a mean-field microkinetic model on r2SCAN+rVV10//rev-vdW-DF2 (worse than guessing on published processes) predicts that thermal ALD of Mo2N on Mo/N-terminated β-Mo2N(001) from Mo((CH3)3CN)2(N(CH3)2)2, then NH3 (doses: 10 Pa for 2 s then 100 Pa for 10 s, with 5 s purges) (remark: this model missed its lab check; the model lacks some of a nitride's states, so a lack of growth may be false; the model has no sink for the precursor's carbon, so any that stays limits growth; saturation is unsure, as dense layers rebuild the surface; no growth of Mo2N, with solid C favoured; that may be false, as this functional puts deposition too far uphill) has a net Mo growth per cycle (400 °C) of 0.046 atoms/nm² and a net N growth per cycle (400 °C) of 0.046 atoms/nm².
a mean-field microkinetic model on RPBE//rev-vdW-DF2 (worse than guessing on published processes) predicts that the three-pulse thermal ALD process for MoSi₂ with MoF₆ first, SiCl₄ second and H₂ third on Si-terminated tetragonal MoSi₂(112) (doses: 10 Pa for 2 s then 100 Pa for 10 s then 100 Pa for 10 s, with 5 s purges) (remark: this model missed its lab check; saturation is unsure, as dense layers rebuild the surface; no growth of MoSi2; that may be false, as this functional puts deposition too far uphill) has a net Mo growth per cycle (200 °C) of 0.00 atoms/nm² and a net Si growth per cycle (200 °C) of 0.00 atoms/nm².
a mean-field microkinetic model on rev-vdW-DF2 (worse than guessing on published processes) gives thermal ALD of Mo on Mo(110) from MoI4, then CH3CH2OH (doses: 10 Pa for 2 s then 100 Pa for 10 s, with 5 s purges) (remark: this model missed its lab check; whether it grows is reversed if a metal atom can join or leave the film with one halogen; by-products leave only because the model's crowding weakens their binding; unlimited, CVD-like growth from an endless supply of gas, with solid C favoured) a net Mo growth per cycle (300 °C) of 1.8 atoms/nm².